[harmonic transition-state theory on RPBE//rev-vdW-DF2] the reaction cyclo[CCCH2CH2CCH(O)CH2CH2]* → cyclo[CCCH2CH2CH(O)CCHCH2]* + H* on Ir(211): 200 °C forward rate constant, log10(k/s⁻¹) = 9.0, 300 °C forward rate constant, log10(k/s⁻¹) = 9.8, 400 °C forward rate constant, log10(k/s⁻¹) = 10.3, log10 of the backward rate constant in site⁻¹ s⁻¹ at 300 °C and unit coverages = 3.8
[harmonic transition-state theory on optB88-vdW//rev-vdW-DF2] SiCl2N(CH3)2(ads) → N(CH3)2(ads) + SiCl2(ads) on mixed-terminated (Ni/Si) NiSi(111) (remark: the same calculation in rev-vdW-DF2 missed its lab check on barriers): 200 °C forward rate constant, log10(k/s⁻¹) = 6.4, 300 °C forward rate constant, log10(k/s⁻¹) = 7.7, 400 °C forward rate constant, log10(k/s⁻¹) = 8.6, log10 of the backward rate constant in site⁻¹ s⁻¹ at 300 °C and unit coverages = 5.8
[harmonic transition-state theory on RPBE//rev-vdW-DF2] reaction Ti(N(CH3)2)2Cl2* → Ti(CH3NCH2)(N(CH3)2)Cl2* + H* on N/Ti-terminated TiN(100) (remark: the barrier may be too low, as DFT didn't follow the whole path): 200 °C forward rate constant, log10(k/s⁻¹) = 1.2, 300 °C forward rate constant, log10(k/s⁻¹) = 3.4, 400 °C forward rate constant, log10(k/s⁻¹) = 5.0, log10 of the backward rate constant in site⁻¹ s⁻¹ at 300 °C and unit coverages = 7.9, common logarithm of the reaction probability per molecule striking the surface from the gas at 300 °C = -14.0
[harmonic transition-state theory on optB88-vdW//rev-vdW-DF2] SiHF3* → SiF3* + H* on the Si-terminated NiSi2(111) surface (remark: the same calculation in rev-vdW-DF2 missed its lab check on barriers): 200 °C forward rate constant, log10(k/s⁻¹) = 5.5, 300 °C forward rate constant, log10(k/s⁻¹) = 6.5, 400 °C forward rate constant, log10(k/s⁻¹) = 7.3, log10 of the backward rate constant in site⁻¹ s⁻¹ at 300 °C and unit coverages = 2.2, common logarithm of the reaction probability per molecule striking the surface from the gas at 300 °C = -6.5
[harmonic transition-state theory on optB88-vdW//rev-vdW-DF2] reaction Al(C2H5)3* → Al(C2H5)2* + C2H5* on Al/Ni-terminated NiAl(110) precovered with 3.2 C2H5 per nm², supercell area of 0.94 nm² (remark: the same calculation in rev-vdW-DF2 missed its lab check on clean surfaces' barriers; the saddle has no imaginary mode on a rigid slab; may be too fast, as any rise to the separated fragments isn't counted): 200 °C forward rate constant, log10(k/s⁻¹) = 10.9, 300 °C forward rate constant, log10(k/s⁻¹) = 11.2, 400 °C forward rate constant, log10(k/s⁻¹) = 11.4, log₁₀ of the reaction probability per gas-surface collision at 300 °C, without blocking by the layer = -0.2
[harmonic transition-state theory on r²SCAN+rVV10//rev-vdW-DF2] the reaction SiCl3CH3* → SiCl2CH3* + Cl* on Si-terminated MnP-type RhSi(011) (axes b < a < c) (remark: the same calculation in rev-vdW-DF2 missed its lab check on barriers): 200 °C forward rate constant, log10(k/s⁻¹) = 0.0, 300 °C forward rate constant, log10(k/s⁻¹) = 2.2, 400 °C forward rate constant, log10(k/s⁻¹) = 3.7, log10 of the backward rate constant in site⁻¹ s⁻¹ at 300 °C and unit coverages = -7.8, common logarithm of the reaction probability per molecule striking the surface from the gas at 300 °C = -9.6
[harmonic transition-state theory on r²SCAN+rVV10//rev-vdW-DF2] Ta(HF)NF3* decomposition to TaNF3* and HF* over the N-terminated (10-11) facet of epsilon-TaN (remark: the same calculation in rev-vdW-DF2 missed its lab check on barriers; freeing the products takes more than this barrier; only an estimate, as no saddle converged; a reactant or product has no intact minimum; further bonds break past the saddle): 200 °C forward rate constant, log10(k/s⁻¹) = 12.4, 300 °C forward rate constant, log10(k/s⁻¹) = 12.4, 400 °C forward rate constant, log10(k/s⁻¹) = 12.4
[harmonic transition-state theory on rev-vdW-DF2] elementary step Co(CH2CHCH2)* → Co* + CH2CHCH2* on the Si-terminated CoSi2(111) slab (remark: this method missed its lab check on barriers): 200 °C forward rate constant, log10(k/s⁻¹) = 3.0, 300 °C forward rate constant, log10(k/s⁻¹) = 4.7, 400 °C forward rate constant, log10(k/s⁻¹) = 5.9, log10 of the backward rate constant in site⁻¹ s⁻¹ at 300 °C and unit coverages = 10.1